Computed values

Rb2SCl4 (space group I4/mmm) by AM05 (remark: doubtful) → reciprocal of the direction-averaged inverse hole effective mass 9.181 m0
tetragonal TiCr₅Ga₂ intermetallic (space group #115) by optB88-vdW (remark: doubtful: it includes the strain energy of another functional's geometry) → E_f -0.06 eV atom⁻¹
rhombohedral Pt₃Mn₄ intermetallic (space group #146), at 5 GPa by HSE12s (remark: not the ground state) → density of states within about 0.2 eV of the Fermi energy 0.356 states/eV per atom, spin polarization near EF -28.64 %, max. atomic spin moment ms 4.513 μ_B
Fe2Si (space group P-3m1), +1.6% uniaxial strain along [0001] by HSE06 → density of states within about 0.2 eV of the Fermi energy 0.330 states/eV per atom, spin polarization near EF -23.63 %, max. atomic spin moment ms 2.987 μ_B
413 MAX phase Ti₄AlN₃, +5.4% shear strain between [1-100] and [11-20] by HSE06 → strain energy per atom 16.74 meV atom⁻¹, shear stress 8.364 GPa
Ge2PN3 (space group P21) by PBEsol → reciprocal of the direction-averaged inverse hole effective mass 0.525 m0, median energy of optical transitions 4.088 eV
orthorhombic titanium tantalum niobium germanide Ti₃Ta₂NbGe₄ (space group #38) by TPSS → density of states within about 0.2 eV of the Fermi energy 0.354 states/eV per atom
orthorhombic nickel boride Ni₅B₂ (space group #65) by SevenNet-0 (machine-learned potential) (remark: without LO-TO splitting) → highest optical phonon frequency at Γ 566 1/cm
RuO2 (space group P42/mnm), +1.5% shear strain between [110] and [001] by r²SCAN → density of states within about 0.2 eV of the Fermi energy 0.510 states/eV per atom, strain energy per atom 0.891 meV atom⁻¹, shear stress 1.827 GPa
monoclinic La5 P4 Sb1 (space group #12) by vdW-DF-cx (remark: doubtful: the average over energy may be far from the value at the Fermi level itself, and can even change the other way) → density of states within about 0.2 eV of the Fermi energy 0.165 states/eV per atom
tetragonal MnFeCoNi₅ intermetallic (space group #123) by PBEsol+DMFT → max. long-lived d moment (PM state) 3.378 μ_B, maximum short-time (τ = 0) d-shell moment 3.571 μ_B
orthorhombic Hf1 La1 N1 O2 (space group #51), at 2.5 GPa by r²SCAN → a-axis length 5.898 angstrom, b 3.956 angstrom, c lattice constant 5.921 angstrom, D_calc 8.735 g/cm3, ⟨dNN⟩ 2.142 angstrom, min. NN distance for Hf 2.025 angstrom